DFT results

1. alpha-TeO2 (P41212): DFT-HSE06 E_form -0.93 eV atom⁻¹; vs measured: formation enthalpy = -77.75 kcal/mol (298 K)
2. HfTaSiBO8 (I-4m2): DFT-r2SCAN E_form -3.11 eV atom⁻¹
3. BiPtTe (P21/m): r2SCAN+D4 E_form -0.34 eV atom⁻¹
4. orthorhombic Ba2In2O5 (Pbam): DFT-r2SCAN E_form -2.30 eV atom⁻¹
5. tetragonal ScTiFe4Ge2 (P4/mmm): DFT-r2SCAN E_form -0.14 eV atom⁻¹
6. hexagonal CsTh2As3 (P-6m2): r2SCAN+rVV10 E_form -1.26 eV atom⁻¹
7. orthorhombic MnCoP (Pnma): DFT-r2SCAN E_form -0.64 eV atom⁻¹
8. monoclinic ScMn31Si8B12 (Pm): DFT-r2SCAN E_form -0.33 eV atom⁻¹
9. hexagonal Hf5Tl2B8 (P-6m2): DFT-r2SCAN E_form -0.84 eV atom⁻¹
10. orthorhombic CsBa16O16 (Cmmm): DFT-PBEsol E_form -2.45 eV atom⁻¹
11. monoclinic Nd2Rh2Al (C2/c): DFT-r2SCAN E_form -0.83 eV atom⁻¹
12. monoclinic TeSeO4 (P21): r2SCAN+rVV10 E_form -0.94 eV atom⁻¹
13. tetragonal AgIn3As2Se2 (P-4m2): r2SCAN+rVV10 E_form -0.42 eV atom⁻¹
14. rhombohedral HgGeF6 (R-3): DFT-r2SCAN E_form -2.28 eV atom⁻¹
15. orthorhombic Zr3CuN (Cmcm): DFT-r2SCAN E_form -0.95 eV atom⁻¹
16. trigonal Ag2GaAlO4 (P-3m1): DFT-r2SCAN E_form -1.79 eV atom⁻¹